First-principles data

When AlFeCa3Si3O12 (Ia-3, no. 206) (ion: Li, by: interstitial, directions: 1) is calculated with r2SCAN+U (on a learned potential's structures, which DFT didn't relax again where its forces were small, with any size correction from that potential's own relaxations), the migration energy Em of Li_i along the easiest route is 0.534 eV.

When BeAlSiO4(OH) (P21/c) (ion: Li, by: interstitial, directions: 1) is calculated with r2SCAN (on a learned potential's structures, which DFT didn't relax again where its forces were small, with any size correction from that potential's own relaxations), the migration energy Em of Li_i along the easiest route is 0.55 eV.